Computed values

When ScNb2Al4 [I4/mmm, tetragonal] is calculated with r2SCAN, the ΔHf is -0.4 eV/atom.
When CaZnSi2O6 [C2/c, monoclinic] is calculated with r2SCAN, the second-order elastic constant C46 is 5.6 GPa.
We ran HSE06 on Ra3Sc2S6 [I4/mmm, tetragonal] and found that its theoretical minimum direct band gap is 1.99 eV, its theoretical band gap with SOC is 1.99 eV and its theoretical lowest direct bandgap including spin-orbit interaction is 1.99 eV.
When LiTaH4 [P4/mmm] is calculated with r2SCAN, the ΔHf is -0.3 eV/atom.
We ran r2SCAN on Ni15Al4Sb [P4/mmm, tetragonal] and found that its zz component of the Sb electric-field-gradient tensor in its principal axis system is 6.41 ×10²¹ V/m², its asymmetry parameter of the electric field gradient at Sb is 0.00, its abs(CQ) for Sb is 84.2 MHz and its highest-frequency Sb NQR line is 25.3 MHz.
We ran r2SCAN on BaSr3Au3 [Cmcm, orthorhombic] and found that its R at λ = 450 nm is 63 %, its R at λ = 550 nm is 59 %, its R at λ = 633 nm is 63 % and its R at λ = 650 nm is 64 %.
When RbK2NaH4 [Cmcm] is calculated with r2SCAN, the average electron effective mass is 0.74 m_0.
When AcNiIrO6 [P312, trigonal] is calculated with r2SCAN+U, the n(Ir 5d) per atom summed over filled states is 6.0, the mean energy of the filled iridium 5d states measured from the valence band edge is -4.95 eV, the n(O 2p) per atom summed over filled states is 4.8 and the mean energy of the filled oxygen 2p states measured from the valence band edge is -3.16 eV.
We ran r2SCAN+U on Cu2Mg(PO4)2 [C2, monoclinic] and found that its theoretical VBM–CBM gap is 2.1 eV.
We ran r2SCAN+U on CoGaAlO4 [P4122] and found that its mean local plus induced spin moment per Co atom is 3 Bohr magnetons.
When CaLaAuSi3 [Fmmm, orthorhombic] is calculated with r2SCAN, the plasma frequency is 3.13 eV, the rms Fermi velocity ⟨v_F²⟩^(1/2) is 4.66 ×10⁵ m/s, the ρ0 × λ is 24.5 ×10⁻¹⁶ Ω m², the minimum plasma frequency is 2.65 eV, the maximum Drude plasma frequency is 3.42 eV and the product of resistivity and electron mean free path along the most favourable axis is 20.1 ×10⁻¹⁶ Ω m².
When Ag5InTe6 [C2/m, monoclinic] is calculated with r2SCAN+rVV10, the n(Ag 4d) per atom summed over filled states is 9.8, the mean energy of the filled silver 4d states measured from the Fermi level is -4.45 eV, the n(In 5s) per atom summed over filled states is 1.2, the mean energy of the filled indium 5s states measured from the Fermi level is -5.70 eV, the n(In 5p) per atom summed over filled states is 1.8 and the n(Te 5s) per atom summed over filled states is 1.8.
When Rb7O2BrCl2 [Imm2, orthorhombic] is calculated with HSE06, the theoretical minimum direct band gap is 2.15 eV and the theoretical band gap with SOC is 2.03 eV.
When PtGe2 [Cmce, orthorhombic] is calculated with r2SCAN, the second-order elastic constant C11 is 217 GPa, the second-order elastic constant C12 is 89.0 GPa, the second-order elastic constant C13 is 89.7 GPa, the second-order elastic constant C22 is 217 GPa, the second-order elastic constant C23 is 99.9 GPa and the second-order elastic constant C33 is 222 GPa.
We ran r2SCAN on Ba2Mg6CuZn [Fm-3m, cubic] and found that its plasma frequency is 3.22 eV, its rms Fermi velocity ⟨v_F²⟩^(1/2) is 5.94 ×10⁵ m/s, its ρ0 × λ is 29.3 ×10⁻¹⁶ Ω m² and its charge-current spin polarization Pj is 10 %.
We ran r2SCAN+rVV10 on FeCrTe4 [P2/m, monoclinic] and found that its shear modulus is 13.0 GPa, its Young's modulus (Y) is 35.0 GPa, its Poisson's ratio is 0.34, its mass density is 6.71 g/cm3, its hydrostatic bulk modulus is 34.6 GPa and its universal elastic anisotropy index is 3.6.